According to RPBE//rev-vdW-DF2, Cu(hfac)2 adsorbed on Al-terminated θ-CuAl2(001) precovered with 2.7 C2H5 per nm² (1.83 nm² cell, hfac: hexafluoroacetylacetonate) (remark: the same calculation in rev-vdW-DF2 missed its lab check on clean surfaces; the surface itself rearranges; it may split as it lands; it binds differently on the clean surface) has a shift in adsorption energy vs. the clean surface (positive if weaker) of 1.70 eV.
According to RPBE//rev-vdW-DF2, NH3 adsorbed on Ru(0001) precovered with 1.9 (Cp) per nm² (1.59 nm² cell) (remark: the same calculation in rev-vdW-DF2 missed its lab check on clean surfaces; the clean surface's cell may differ in width) has a shift in adsorption energy vs. the clean surface (positive if weaker) of 0.44 eV.
At the RPBE//rev-vdW-DF2 level, MoO(C6H6) adsorbed on Mo(110) precovered with 10.7 O per nm² (1.12 nm² cell) (remark: the same calculation in rev-vdW-DF2 missed its lab check on clean surfaces; the layer rearranges into a higher form than its reference, and a lower one may exist; the layer has a lower arrangement that the search missed; it binds differently on the clean surface) shows a shift in adsorption energy vs. the clean surface (positive if weaker) of 0.80 eV.
According to r2SCAN+rVV10//rev-vdW-DF2, Al(CH3)3 on Al/Ni-terminated NiAl(110) in the presence of preadsorbed CH2CHCH2 (3.2 × 10¹⁴ cm⁻²) (surface cell area 0.94 nm²) (remark: the same calculation in rev-vdW-DF2 missed its lab check on clean surfaces; it binds differently on the clean surface) has a shift in adsorption energy vs. the clean surface (positive if weaker) of 0.26 eV.
According to RPBE//rev-vdW-DF2, HCOOH adsorbed on Rh(111) precovered with 3.0 CH2CHCH2 per nm² (1.01 nm² cell) (remark: the same calculation in rev-vdW-DF2 missed its lab check on clean surfaces; an adsorbed state may be short-lived) has a shift in adsorption energy vs. the clean surface (positive if weaker) of 0.55 eV.
At the optB88-vdW//rev-vdW-DF2 level, atomic H adsorbed on Ru/Si-terminated CsCl-type RuSi(110) precovered with 1.2 dmbd per nm² (1.7 nm² cell, dmbd: 2,3-dimethylbutadiene) (remark: the same calculation in rev-vdW-DF2 missed its lab check on clean surfaces; the clean surface's cell may differ in width) shows a shift in adsorption energy vs. the clean surface (positive if weaker) of -0.07 eV.
At the optB88-vdW//rev-vdW-DF2 level, N2H4 adsorbed on Ir(111) precovered with 3.1 acac per nm² (1.61 nm² cell, acac: acetylacetonate) (remark: the same calculation in rev-vdW-DF2 missed its lab check on clean surfaces; the layer rearranges into a higher form than its reference, and a lower one may exist; the layer has a lower arrangement that the search missed; the search may have missed a lower arrangement of the layer; the clean surface's cell may differ in width) shows a shift in adsorption energy vs. the clean surface (positive if weaker) of 0.19 eV.
At the rev-vdW-DF2 level, cyclo[CCCHCHCH] adsorbed on Ni/Si-terminated NiSi(111) precovered with 13.0 Si per nm² (surface cell area 1.16 nm²) (remark: this method missed its lab check on clean surfaces; an adsorbed state may be short-lived) shows a shift in adsorption energy vs. the clean surface (positive if weaker) of 0.16 eV.